First-principles data

Pd-Cu-Bi compound Pd14CuBi (space group No. 38); r2SCAN+SOC; DOS within ~0.4 eV of EF 1.278 states/eV per atom
epsilon-OTi, point defect Ga(Ti) (6-fold site), 1/18 substitution; DFT (r2SCAN); DOS within ~0.4 eV of EF 0.158 states/eV per atom
Nb-W compound NbW (space group No. 129), neutral point defect V(Nb), supercell of 32 atoms; r2SCAN+SOC; DOS within ~0.4 eV of EF 0.711 states/eV per atom
Ca8As5Se (space group I-4), Si substituting for As (site 1 of 2), 1 in 10; DFT-PBEsol; DOS within ~0.4 eV of EF 0.386 states/eV per atom
W3O8 (tungsten oxide) (space group No. 13), point defect Mo(W) (site 1 of 2), 1/12 substitution; DFT-PBEsol; DOS within ~0.4 eV of EF 0.384 states/eV per atom; spin polarisation of the electronic states near the Fermi level -4.36 %; total spin magnetic moment of the cell 1.188 Bohr magnetons; largest on-site spin moment 0.851 Bohr magnetons
Se5Te3Ti2Zr2 (space group No. 1); r2SCAN+D3(BJ); DOS within ~0.4 eV of EF 0.337 states/eV per atom
MgRuSi4 (magnesium ruthenium silicide) (space group No. 69); MN12-L; DOS within ~0.4 eV of EF 0.132 states/eV per atom
Y-Pd-Au-Al compound Y2PdAu3Al4 (space group No. 115), point defect Fe(Pd), 1/4 substitution; DFT (r2SCAN); DOS within ~0.4 eV of EF 0.458 states/eV per atom; spin polarisation of the electronic states near the Fermi level -3.60 %; total spin magnetic moment of the cell 2.443 Bohr magnetons; largest on-site spin moment 2.705 Bohr magnetons
Ti-Al compound Ti3Al (space group No. 139), point defect Zn(Al), 1/9 substitution; hybrid DFT (HSE06); DOS within ~0.4 eV of EF 0.663 states/eV per atom
D019 MoCo3 (space group P63/mmc), Al substituting for Mo, 1 in 6; DFT (r2SCAN); DOS within ~0.4 eV of EF 0.766 states/eV per atom; spin polarisation of the electronic states near the Fermi level -21.51 %; total spin magnetic moment of the cell 9.075 Bohr magnetons; largest on-site spin moment 0.788 Bohr magnetons
La2CuZnSi2 (lanthanum copper zinc silicide) (space group No. 187); DFT-PBEsol; DOS within ~0.4 eV of EF 0.684 states/eV per atom
Y-Rh-Pd compound Y2RhPd (space group No. 123); DFT (r2SCAN); DOS within ~0.4 eV of EF 0.533 states/eV per atom
CrNiP (chromium nickel phosphide) (space group No. 189), neutral point defect Ni(Cr), supercell of 27 atoms; mBEEF; DOS within ~0.4 eV of EF 0.493 states/eV per atom; spin polarisation of the electronic states near the Fermi level 16.83 %; total spin magnetic moment of the cell 22.26 Bohr magnetons; largest on-site spin moment 2.977 Bohr magnetons
Nb-Pd compound Nb2Pd (space group No. 69), point defect Ti(Nb), 1/18 substitution; r2SCAN+SOC; DOS within ~0.4 eV of EF 0.761 states/eV per atom
ZrCoC (space group P-62m); BEEF-vdW; DOS within ~0.4 eV of EF 0.479 states/eV per atom; spin polarisation of the electronic states near the Fermi level -15.00 %; largest on-site spin moment 0.917 Bohr magnetons
La-Pt-Ag-Sn compound La2Pt3AgSn4 (space group No. 115); r2SCAN+SOC; DOS within ~0.4 eV of EF 0.428 states/eV per atom